compound; case; functional; remark; result
amorphous Ga-Zn oxide (Ga:Zn = 2:1); Ga atom (bonded to 4 O at 1.83 to 1.86 Å), defect-free, quenched sample 6; r²SCAN with semicore states; "such values missed their lab check; a learned potential made the glass"; quadrupole interaction constant C_Q of the ⁷¹Ga nucleus 19.3 MHz
amorphous indium gallium oxide with an atomic In:Ga ratio of 3:1; "Ga atom (with a share of the trapped electrons; neighbours O at 1.88, 1.88 and 2.00 Å; nearest metal In at 2.67 Å; 1.7 Å from the defect) at an O vacancy holding one H (charge -1; as H on metal; the missing O was bonded to 3 In and 1 Ga; nearest metals Ga at 1.7 Å, In at 1.9 Å, In at 2.4 Å, In at 2.5 Å and In at 3.6 Å)"; LAK on r²SCAN geometries; "such values missed their lab check; a learned potential made the glass; it may ionize in a larger cell; metals trap two of the electrons, and in HSE06 such forms are almost never as stable as charge +1; the sign means little, as η is near 1"; "quadrupole interaction constant C_Q of the ⁷¹Ga nucleus -24.9 MHz; quadrupolar asymmetry parameter η_Q 0.89"
amorphous Ga-Zn oxide (Ga:Zn = 5:1); Ga atom (bonded to 5 O at 1.87 to 1.97 Å), defect-free, quenched sample 3; r²SCAN with semicore states; "such values missed their lab check; a learned potential made the glass; the sign means little, as η is near 1"; quadrupole interaction constant C_Q of the ⁷¹Ga nucleus 9.6 MHz
amorphous In-Ga-Zn-O (In:Ga:Zn = 1:3:2); "Ga atom (neighbours O at 1.83, 1.89 and 1.93 Å; H at 1.55 Å; nearest metal Ga at 3.11 Å; 1.55 Å from the defect) at an O vacancy with one H 3.8 Å away (charge -1; as H on metal; the missing O was bonded to 3 Ga; the metals nearest to the vacant site are Ga at 1.4 Å, In at 2.1 Å, Zn at 2.4 Å, Ga at 3.3 Å and Ga at 3.4 Å)"; DFT (r2SCAN); "such values missed their lab check; a learned potential made the glass; metals trap two of the electrons, and in HSE06 such forms are almost never as stable as charge +1"; "quadrupole interaction constant C_Q of the ⁷¹Ga nucleus -27.5 MHz; quadrupolar asymmetry parameter η_Q 0.38"
amorphous indium gallium oxide with an atomic In:Ga ratio of 1:5; Ga atom (bonded to 5 O at 1.88 to 2.06 Å), defect-free, quenched sample 4; r²SCAN with semicore states; "such values missed their lab check; a learned potential made the glass; the sign means little, as η is near 1"; quadrupole interaction constant C_Q of the ⁷¹Ga nucleus 9.9 MHz
amorphous Ga-Zn oxide (Ga:Zn = 1:1); "Ga atom (bonded to 4 O; 3.31 Å from the defect) at an O vacancy (charge 0; the missing O was bonded to 1 Ga and 3 Zn; nearest metals Zn at 1.6 Å, Zn at 1.6 Å, Zn at 1.9 Å, Ga at 2.2 Å and Ga at 3.2 Å)"; LAK on r²SCAN geometries; "such values missed their lab check; a learned potential made the glass"; quadrupole interaction constant C_Q of the ⁷¹Ga nucleus -7.2 MHz
Ga2O3 (amorphous); "Ga atom (with a share of the trapped electrons; neighbours O at 1.90, 1.90 and 1.91 Å; nearest metal Ga at 2.41 Å; 1.65 Å from the defect) at an O vacancy holding one H (charge -1; as H on metal; the missing O was bonded to 3 Ga; nearest metals Ga at 1.7 Å, Ga at 1.7 Å, Ga at 2.0 Å, Ga at 3.3 Å and Ga at 3.3 Å)"; DFT (r2SCAN); "such values missed their lab check; a learned potential made the glass; metals trap two of the electrons"; "quadrupole interaction constant C_Q of the ⁷¹Ga nucleus -26.4 MHz; quadrupolar asymmetry parameter η_Q 0.66"
amorphous indium gallium oxide with an atomic In:Ga ratio of 1:2; "Ga atom (bonded to 4 O; 3.70 Å from the defect) at interstitial H (charge -1; as a hydroxyl; nearest metals Ga at 2.5 Å, In at 2.7 Å, Ga at 2.8 Å, Ga at 3.0 Å and In at 3.1 Å)"; DFT (r2SCAN); "such values missed their lab check; a learned potential made the glass; metals trap two of the electrons, and in HSE06 such forms are almost never as stable as charge +1; the sign means little, as η is near 1"; "quadrupole interaction constant C_Q of the ⁷¹Ga nucleus -23.9 MHz; quadrupolar asymmetry parameter η_Q 0.98"
amorphous InGaZnO4 with a low mass density of 5.53 g cm⁻³; "Ga atom (bonded to 4 O; 3.92 Å from the defect) at an O vacancy (charge +2; the missing O was bonded to 1 In, 1 Ga and 2 Zn; nearest metals Zn at 1.5 Å, Ga at 2.3 Å, In at 2.4 Å, Ga at 3.2 Å and Zn at 3.3 Å)"; HSE06 on r²SCAN geometries; "such values missed their lab check; a learned potential made the glass; the sign means little, as η is near 1"; quadrupole interaction constant C_Q of the ⁷¹Ga nucleus 14.5 MHz
amorphous In-Ga-Zn-O (In:Ga:Zn = 2:3:1); "Ga atom (bonded to 4 O; to 5 O without the defect; 2.97 Å from the defect) at an O vacancy (charge 0; the missing O was bonded to 2 Ga and 1 Zn; nearest metals Ga at 1.5 Å, Zn at 1.8 Å, In at 2.5 Å, Ga at 3.0 Å and Zn at 3.2 Å)"; LAK on r²SCAN geometries; "such values missed their lab check; a learned potential made the glass"; quadrupole interaction constant C_Q of the ⁷¹Ga nucleus 20.2 MHz
amorphous In-Ga-Zn-O (In:Ga:Zn = 1:4:1); "Ga atom (bonded to 4 O; 3.88 Å from the defect) at an O vacancy (charge 0; the missing O was bonded to 1 In, 1 Ga and 2 Zn; nearest metals Zn at 1.7 Å, In at 1.7 Å, Zn at 1.8 Å, Ga at 2.4 Å and Ga at 3.6 Å)"; HSE06 on r²SCAN geometries; "such values missed their lab check; a learned potential made the glass"; quadrupole interaction constant C_Q of the ⁷¹Ga nucleus -3.7 MHz
amorphous In-Ga-Zn-O (In:Ga:Zn = 1:3:6); "Ga atom (with a share of the trapped electrons; neighbours O at 1.86, 1.87 and 1.94 Å; nearest metal Ga at 2.47 Å; 3.95 Å from the defect) at interstitial H (charge -1; as a hydroxyl; nearest metals Zn at 2.4 Å, In at 2.6 Å, Ga at 2.6 Å, Ga at 2.6 Å and Zn at 2.7 Å)"; LAK on r²SCAN geometries; "such values missed their lab check; a learned potential made the glass; metals trap two of the electrons, and in HSE06 such forms are almost never as stable as charge +1"; "quadrupole interaction constant C_Q of the ⁷¹Ga nucleus -17.7 MHz; quadrupolar asymmetry parameter η_Q 0.49"
amorphous In-Ga-Zn-O (In:Ga:Zn = 3:2:1); "Ga atom (bonded to 4 O; 3.55 Å from the defect) at an O vacancy holding one H (charge -1; as H on metal; the missing O was bonded to 1 In and 2 Ga; nearest metals Ga at 1.8 Å, In at 2.4 Å, Ga at 2.8 Å, In at 3.4 Å and Ga at 3.5 Å)"; HSE06 on r²SCAN geometries; "such values missed their lab check; a learned potential made the glass; it may ionize in a larger cell; metals trap two of the electrons, and in HSE06 such forms are almost never as stable as charge +1"; quadrupole interaction constant C_Q of the ⁷¹Ga nucleus 18.3 MHz